Computed values

[r2SCAN+D3(BJ)] Ni₂SeS₃ in P-3m1, no. 164, freestanding sheet, 1 layer: E_vac − E_VBM = 5.66 eV
[HSE06 hybrid DFT] BeTlCl₃ (001) in C2/m, no. 12, 10.5 Å film: E_vac − E_VBM = 7.74 eV
[r2SCAN meta-GGA] InGa₂AlO₆ (11-20) in R-3, no. 148, 10.3 Å film: E_vac − E_VBM = 7.63 eV
[optB88-vdW] Pb₃CdSSe₃ in Imm2, no. 44, freestanding sheet, 1 layer (remark: doubtful): E_vac − E_VBM = 4.74 eV
[DFT (PBEsol)] MgHg3ZnTe5 in R3m, (11-20) surface, 9.1 Å film: E_vac − E_VBM = 5.12 eV
[DFT (PBEsol)] Au₂BrI, Cl dopant on an I site in a sheet, 1 in 9 (remark: doubtful): E_vac − E_VBM = 4.78 eV
[r2SCAN meta-GGA] tetragonal CsAuBr₃ perovskite (100), 3.8 Å film: E_vac − E_VBM = 5.89 eV
[HSE12s] Ba₂MgAs₂ (100) in Cmc2₁, no. 36, 4.5 Å film: E_vac − E_VBM = 2.72 eV
[DFT (PBEsol)] Cs2NaFeCl6 double perovskite in Fm-3m, (110) surface, 10.9 Å film: E_vac − E_VBM = 5.89 eV
[HSE06 hybrid DFT] ZrBrCl, freestanding sheet: E_vac − E_VBM = 4.77 eV
[r2SCAN meta-GGA] CdZn₂Se₃ (11-20) in P3m1, no. 156, 8.2 Å film: E_vac − E_VBM = 5.99 eV
[r2SCAN meta-GGA] CdHg2S3 in Imm2, (100) surface, 10.4 Å film: E_vac − E_VBM = 5.90 eV